Within r²SCAN on r²SCAN+rVV10 geometries, a C atom (in C4H11NSi; bonded to 2 H and Si) of the adsorbed product of the step O-SiMe2(NMe2)* + H → O-SiMe(NMe2)(CH2)* + H2 (earlier: SiMe2(NMe2)2 binds at O-H and loses NMe2 as HNMe2) on α-cristobalite SiO2(101) with 4.9 single silanols per nm² (coverage 0.61 per nm²) (remark: the product may have lower forms; less sure, as electrons probably drifted into a level that the hole pulls down) is found to have a Bader charge on C in the core-hole state, including the charge of the hole of -1.17 e, a local spin magnetic moment on C in the core-hole state of 0.51 μ_B and a screening electrons gained by the adsorbate with the core hole (Bader count, which overstates charge transfer) of 0.16.
The reaction O-H* + Mo(NtBu)2(NMe2)2 → O-Mo(NtBu)2(NMe2)* + HNMe2 (Mo(NtBu)2(NMe2)2 = bis(tert-butylimido)bis(dimethylamido)molybdenum) on hydroxylated m-ZrO2(-111) surface (4.5 bridging OH/nm²) (slab cell with a surface area of 1.33 nm²) was studied in rev-vdW-DF2//r²SCAN+rVV10 (remark: not checked against measurements), where its reaction energy from the separated reactants to the adsorbed products equals -1.15 eV, its net reaction energy with reactants and products at infinite separation equals -1.06 eV and its energy of desorption of the volatile product equals 0.08 eV.
Within RPBE, a single Cu adatom at an A step (with a square microfacet), with Ag in every second site of its edge, of Cu(111) (remark: the same calculation in r2SCAN+rVV10 missed its lab check on barriers; the added element's arrangement is assumed) is found to have a hop barrier on the terrace at the top of the step of 0.057 eV, a diffusion barrier for hopping along the lower step edge of 0.249 eV, an E_hop for descent over the step (from the upper edge) of 0.625 eV, a Schwoebel barrier for hopping over the step edge (descent saddle less terrace saddle) of 0.499 eV, an E_a for step descent by exchange (initial state at the upper step edge) of 0.288 eV and an Ehrlich–Schwoebel barrier for exchange (step-descent saddle energy minus terrace saddle energy) of 0.162 eV.
Within HSE06 + Boltzmann transport with a constant mean free path, Ni2YP2 (I4/mmm) (r2SCAN-relaxed structure) (remark: the same calculation in r2SCAN missed its lab check) is found to have a low-field ordinary Hall constant at 295 K for a field applied along the a direction (positive if hole-like) of 2.66 ×10⁻¹⁰ m³/C, a low-field ordinary R_H (295 K, H ∥ c) of 2.99 ×10⁻¹⁰ m³/C and a low-field ordinary Hall constant at 295 K, averaged over field directions (positive if hole-like) of 2.77 ×10⁻¹⁰ m³/C.